First-principles data

Within SG4, Ta$_{15}$Ru (#221) is found to have a density of states within about 0.4 eV of the Fermi level of 1.152 states/eV per atom.